Simulation summary

tetragonal P42/nmc ZrO₂ in which N replaces 1.56% and Cl replaces 1.56% of the anions, Zr₃₂O₆₂NCl periodic cell, no epitaxial constraint, relaxed lattice by r²SCAN+rVV10 (remark: not checked against measurements) → min(a_pc, b_pc, c_pc) 5.110 Å, b_pc (a_pc ≤ b_pc ≤ c_pc) 5.115 Å, largest of the three pseudocubic cell lengths 5.244 Å
t-HfO₂:Ho (P42/nmc) with 12.5% Ho on the cation sublattice and 3.12% charge-compensating V_O on the O sublattice, σ = 0, single SQS configuration, Hf₂₈Ho₄O₆₂ by GGA-PBEsol (remark: not checked against measurements; the tetragonal cell is distorted, and is tetragonal only on average) → min(a_pc, b_pc, c_pc) 5.098 Å, b_pc (a_pc ≤ b_pc ≤ c_pc) 5.100 Å, largest of the three pseudocubic cell lengths 5.125 Å
antipolar orthorhombic (Pbca) Hf0.5Zr0.5O2 with Ba on 6.25% of the cation sites and compensating vacancies on 3.12% of the O sites, clamped to the polar phase's (111) plane at 0% biaxial strain, in its own lowest orientation, one quasi-random Hf15Zr15Ba2O62 cell by LDA (remark: not checked against measurements) → min(a_pc, b_pc, c_pc) 4.968 Å, b_pc (a_pc ≤ b_pc ≤ c_pc) 5.079 Å, largest of the three pseudocubic cell lengths 5.243 Å
antipolar orthorhombic (Pbca) Hf0.5Zr0.5O2 with Gd on 12.5% of the cation sites and F on 6.25% of the anion sites, stress-free, one quasi-random Hf14Zr14Gd4O60F4 cell by GGA-PBEsol (remark: not checked against measurements) → min(a_pc, b_pc, c_pc) 5.066 Å, b_pc (a_pc ≤ b_pc ≤ c_pc) 5.123 Å, largest of the three pseudocubic cell lengths 5.268 Å